gaseous Mo(CO)2 (name: dicarbonylmolybdenum) was studied in binary-encounter-Bethe (BEB) theory on G0W0 levels//ωB97X-D3(BJ) (remark: not checked against measurements; a ground state's spin is unsure), where its total electron ionization cross section at 8 eV equals 0.177 Å², its total electron ionization cross section at 10 eV equals 1.29 Å², its total electron ionization cross section at 12 eV equals 2.35 Å², its total electron ionization cross section at 15 eV equals 3.79 Å², its total electron ionization cross section at 20 eV equals 6.55 Å² and its total electron ionization cross section at 30 eV equals 10.2 Å².
gaseous ZrBr (name: zirconium monobromide) was studied in binary-encounter-Bethe (BEB) theory on Hartree-Fock orbitals with an ωB97M-V threshold (remark: not checked against measurements; a ground state's spin is unsure), where its total electron ionization cross section at 8 eV equals 0.822 Å², its total electron ionization cross section at 10 eV equals 2.02 Å², its total electron ionization cross section at 12 eV equals 3.31 Å², its total electron ionization cross section at 15 eV equals 5.53 Å², its total electron ionization cross section at 20 eV equals 8.06 Å² and its total electron ionization cross section at 30 eV equals 10.4 Å².
Within binary-encounter-Bethe (BEB) theory on G0W0 levels//ωB97X-D3(BJ), gaseous Zn(iPr) (name: isopropylzinc) (remark: not checked against measurements) is found to have a total electron ionization cross section at 8 eV of 0.196 Å², a total electron ionization cross section at 10 eV of 0.636 Å², a total electron ionization cross section at 12 eV of 1.25 Å², a total electron ionization cross section at 15 eV of 2.61 Å², a total electron ionization cross section at 20 eV of 5.27 Å² and a total electron ionization cross section at 30 eV of 9.00 Å².
gaseous Cr(CO)5(N2) (name: pentacarbonyl(dinitrogen)chromium) was studied in binary-encounter-Bethe (BEB) theory on G0W0 levels//ωB97X-D3(BJ) (remark: not checked against measurements), where its total electron ionization cross section at 8 eV equals 0.0127 Å², its total electron ionization cross section at 10 eV equals 0.611 Å², its total electron ionization cross section at 12 eV equals 1.21 Å², its total electron ionization cross section at 15 eV equals 2.08 Å², its total electron ionization cross section at 20 eV equals 5.64 Å² and its total electron ionization cross section at 30 eV equals 12.5 Å².
gaseous ZrMe (name: methylzirconium) was studied in binary-encounter-Bethe (BEB) theory on G0W0 levels//ωB97X-D3(BJ) (remark: not checked against measurements; a ground state's spin is unsure), where its total electron ionization cross section at 8 eV equals 1.33 Å², its total electron ionization cross section at 10 eV equals 2.76 Å², its total electron ionization cross section at 12 eV equals 4.12 Å², its total electron ionization cross section at 15 eV equals 5.78 Å², its total electron ionization cross section at 20 eV equals 7.94 Å² and its total electron ionization cross section at 30 eV equals 10.1 Å².
Within binary-encounter-Bethe (BEB) theory on G0W0 levels//ωB97X-D3(BJ), gaseous MoCp2 (name: bis(cyclopentadienyl)molybdenum) (remark: not checked against measurements) is found to have a total electron ionization cross section at 8 eV of 0.935 Å², a total electron ionization cross section at 10 eV of 2.69 Å², a total electron ionization cross section at 12 eV of 4.91 Å², a total electron ionization cross section at 15 eV of 8.83 Å², a total electron ionization cross section at 20 eV of 15.5 Å² and a total electron ionization cross section at 30 eV of 24.6 Å².
Within binary-encounter-Bethe (BEB) theory on Hartree-Fock orbitals with an ωB97M-V threshold, gaseous PtHMe(cod) (name: (1,5-cyclooctadiene)hydrido(methyl)platinum) (remark: not checked against measurements) is found to have a total electron ionization cross section at 8 eV of 0.0137 Å², a total electron ionization cross section at 10 eV of 0.503 Å², a total electron ionization cross section at 12 eV of 1.62 Å², a total electron ionization cross section at 15 eV of 4.35 Å², a total electron ionization cross section at 20 eV of 10.3 Å² and a total electron ionization cross section at 30 eV of 19.2 Å².
gaseous Rh(NH2) (name: amidorhodium) was studied in binary-encounter-Bethe (BEB) theory on G0W0 levels//ωB97X-D3(BJ) (remark: not checked against measurements), where its total electron ionization cross section at 8 eV equals 0.111 Å², its total electron ionization cross section at 10 eV equals 1.13 Å², its total electron ionization cross section at 12 eV equals 2.34 Å², its total electron ionization cross section at 15 eV equals 4.03 Å², its total electron ionization cross section at 20 eV equals 6.36 Å² and its total electron ionization cross section at 30 eV equals 9.14 Å².
gaseous Al(iPr) (name: isopropylaluminium) was studied in binary-encounter-Bethe (BEB) theory on G0W0 levels//ωB97X-D3(BJ) (remark: not checked against measurements), where its total electron ionization cross section at 8 eV equals 0.154 Å², its total electron ionization cross section at 10 eV equals 0.879 Å², its total electron ionization cross section at 12 eV equals 1.63 Å², its total electron ionization cross section at 15 eV equals 3.36 Å², its total electron ionization cross section at 20 eV equals 6.46 Å² and its total electron ionization cross section at 30 eV equals 10.4 Å².
gaseous Mo(MeCp)2 (name: bis(methylcyclopentadienyl)molybdenum) was studied in binary-encounter-Bethe (BEB) theory on G0W0 levels//ωB97X-D3(BJ) (remark: not checked against measurements), where its total electron ionization cross section at 8 eV equals 1.06 Å², its total electron ionization cross section at 10 eV equals 3.08 Å², its total electron ionization cross section at 12 eV equals 5.41 Å², its total electron ionization cross section at 15 eV equals 9.88 Å², its total electron ionization cross section at 20 eV equals 18.0 Å² and its total electron ionization cross section at 30 eV equals 29.0 Å².
Within binary-encounter-Bethe (BEB) theory on G0W0 levels//ωB97X-D3(BJ), gaseous BH(PH3) (name: hydrido(phosphine)boron) (remark: not checked against measurements) is found to have a total electron ionization cross section at 8 eV of 0.113 Å², a total electron ionization cross section at 10 eV of 0.784 Å², a total electron ionization cross section at 12 eV of 1.37 Å², a total electron ionization cross section at 15 eV of 2.25 Å², a total electron ionization cross section at 20 eV of 4.18 Å² and a total electron ionization cross section at 30 eV of 6.59 Å².
gaseous RuEt(CO) (name: carbonyl(ethyl)ruthenium) was studied in binary-encounter-Bethe (BEB) theory on G0W0 levels//ωB97X-D3(BJ) (remark: not checked against measurements), where its total electron ionization cross section at 8 eV equals 0.107 Å², its total electron ionization cross section at 10 eV equals 1.14 Å², its total electron ionization cross section at 12 eV equals 2.38 Å², its total electron ionization cross section at 15 eV equals 4.24 Å², its total electron ionization cross section at 20 eV equals 7.80 Å² and its total electron ionization cross section at 30 eV equals 12.6 Å².
gaseous MgH(NEtMe) (name: (ethylmethylamido)hydridomagnesium) was studied in binary-encounter-Bethe (BEB) theory on G0W0 levels//ωB97X-D3(BJ) (remark: not checked against measurements), where its total electron ionization cross section at 8 eV equals 0.0629 Å², its total electron ionization cross section at 10 eV equals 0.507 Å², its total electron ionization cross section at 12 eV equals 1.33 Å², its total electron ionization cross section at 15 eV equals 3.11 Å², its total electron ionization cross section at 20 eV equals 6.58 Å² and its total electron ionization cross section at 30 eV equals 11.3 Å².
Within binary-encounter-Bethe (BEB) theory on G0W0 levels//ωB97X-D3(BJ), gaseous Cu(acac)(PH3) (name: (acetylacetonato)(phosphine)copper) (remark: not checked against measurements) is found to have a total electron ionization cross section at 8 eV of 0.0161 Å², a total electron ionization cross section at 10 eV of 0.650 Å², a total electron ionization cross section at 12 eV of 1.61 Å², a total electron ionization cross section at 15 eV of 3.76 Å², a total electron ionization cross section at 20 eV of 8.87 Å² and a total electron ionization cross section at 30 eV of 16.4 Å².
Within binary-encounter-Bethe (BEB) theory on G0W0 levels//ωB97X-D3(BJ), gaseous AsH(NH2) (name: amidohydridoarsenic) (remark: not checked against measurements) is found to have a total electron ionization cross section at 8 eV of 0.0520 Å², a total electron ionization cross section at 10 eV of 0.366 Å², a total electron ionization cross section at 12 eV of 0.919 Å², a total electron ionization cross section at 15 eV of 2.03 Å², a total electron ionization cross section at 20 eV of 3.70 Å² and a total electron ionization cross section at 30 eV of 5.93 Å².
gaseous Sb(SiMe3)3 (name: tris(trimethylsilyl)antimony) was studied in binary-encounter-Bethe (BEB) theory on G0W0 levels//ωB97X-D3(BJ) (remark: not checked against measurements), where its total electron ionization cross section at 8 eV equals 0.122 Å², its total electron ionization cross section at 10 eV equals 1.53 Å², its total electron ionization cross section at 12 eV equals 3.95 Å², its total electron ionization cross section at 15 eV equals 9.30 Å², its total electron ionization cross section at 20 eV equals 20.7 Å² and its total electron ionization cross section at 30 eV equals 35.5 Å².